compound, system, theory, remark, A_iso(⁶⁹Ga) [MHz], ⁶⁹Ga anisotropic hyperfine parameter b (A∥ = a + 2b) [MHz]
wurtzite GaN, "Si-vacancy pair (Si(Ga)–V(Ga)), charge -1, spin 1/2, about C1 symmetry, nucleus: Ga with 4 N at 1.94 to 1.96 Å, 4.74 Å from the atom with the most spin", DD-PBE0 on HSE06 geometries, the isotropic part lacks core polarization, 7.98, 2.01